Calculated properties

Within DFT (r2SCAN), orthorhombic lutetium palladium silicide (LuPd2Si) in Pnma is found to have a bulk modulus of 145 GPa.

hexagonal silver scandium oxide (AgScO2) in P63/mmc was studied in PBEsol, with HSE06's band energies, where its weighted hole mobility, the mobility times the density-of-states mass to the power 3/2 equals 150 cm²/(V s) and its hole mobility in the basal plane, where the crystal is tetragonal, trigonal or hexagonal equals 10 cm²/(V s).